First-principles data

r2SCAN meta-GGA predicts that CsRbKAt3 in C2/m has a theoretical band gap of 3.59 eV.
HISS predicts that Ba3Mg2Cu2As4 in P-3m1 has a theoretical band gap of 1.08 eV.
HSE06 hybrid DFT predicts that Sc3WRu4 in P4/mmm has a theoretical band gap of 0.00 eV.
DFT (PBEsol) gives YNi2Zn4 in I4/mmm a theoretical band gap of 0.00 eV.
HSE06 hybrid DFT predicts that NaHfZrN3 in C2/m has a theoretical band gap of 2.87 eV.
rMS-RPBEl predicts that AlB2-type ZrB2 has a theoretical band gap of 0.00 eV.
sX-LDA gives As5AlN3P3 in P3m1 a theoretical band gap of 0.00 eV.
HSE06 hybrid DFT gives LaPd2Sn in R-3m a theoretical band gap of 0.00 eV.